First-principles data

SiO2(101) (α-cristobalite) terminated by 2.4 OH and 2.4 trimethylsilyloxy groups per nm², band of the rock of CH3 bonded to Si (mixed with the antisymmetric Si-C stretch of CH3 bonded to Si; motion of the slab's own bonds; the 3rd highest in wavenumber of 3 such; 12 modes per cell), A_cell = 1.6 nm² by rev-vdW-DF2 (remark: such values missed their lab check in r2SCAN+rVV10; one of several forms of this termination; less sure, as it couples to atoms that were held) → harmonic wavenumber (intensity-weighted mean) 668 cm-1